- NaAsTe<sub>2</sub> [P2<sub>1</sub>], gap: HSE06, wavelength: 1550, thickness: 500: r2SCAN with spin-orbit coupling, by independent particles and with the shift to HSE06's gap, at 1550 nm refractive index at 1550 nm including spin-orbit coupling (for photon energies below the direct gap) 3.67, SOC-included birefringence at 1550 nm (if the photon energy is less than the direct gap) 0.467